Calculated properties

| Compound | Space group | Method | Energy of formation [eV/atom] | experimental value |
|---|---|---|---|---|
| kotulskite (PdTe) | P63/mmc | DFT (r2SCAN) | -0.4 | formation enthalpy = -9 kcal/mol (298 K) |